DFT results

compound; measured; theory; enthalpy of formation [eV/atom]
powellite (calcium molybdenum oxide); formation enthalpy -1541.4 kJ/mol (single crystal, 298 K); r2SCANh; -2.73